## hexagonal ordered InSe₀.₅S₀.₅ [P6₃mc], 2D sheet, 1 layer
PBE+D3 results
remark: doubtful
valence band maximum below the vacuum level: 6.29 eV